Calculated properties

- CaTiO$_3$ [R$\bar{3}$], temperature: 600: r2SCAN phonon thermal conductivity κ$_{ph}$ in the direction where it is highest, from the Boltzmann equation with r2SCAN at 600 K 4.47 W/(m K), worst-direction phonon thermal conductivity k$_{ph}$ at 600 K (Boltzmann transport, r2SCAN) 3.70 W/(m K), lattice thermal conductivity anisotropy ratio κ$_{max}$/κ$_{min}$ at 600 K (BTE, r2SCAN) 1.21, direction-averaged phonon thermal conductivity of the isotopically pure crystal at 600 K from the Boltzmann transport equation with r2SCAN 4.22 W/(m K), ⟨Γ/ω⟩ (phonon BTE, r2SCAN, 600 K) 5.9 %, fraction of the phonon thermal conductivity carried by interband tunneling at 600 K (r2SCAN BTE) 21 %
- Th3P4-type Th$_3$As$_4$, temperature: 600: r2SCAN phonon thermal conductivity κ$_{ph}$ in the direction where it is highest, from the Boltzmann equation with r2SCAN at 600 K 1.65 W/(m K), direction-averaged phonon thermal conductivity of the isotopically pure crystal at 600 K from the Boltzmann transport equation with r2SCAN 1.65 W/(m K), τ$_{4ph}$⁻¹/τ$_{tot}$⁻¹ for heat-carrying modes (r2SCAN-BTE, T = 600 K) 7 %, cutoff MFP giving half of the total lattice thermal conductivity at 600 K by the BTE with the r2SCAN meta-GGA 14.2 nm, κ$_L$ along a at 600 K (BTE, r2SCAN) 1.65 W/(m K), phonon thermal conductivity along b at 600 K from r²SCAN Boltzmann transport calculations 1.65 W/(m K)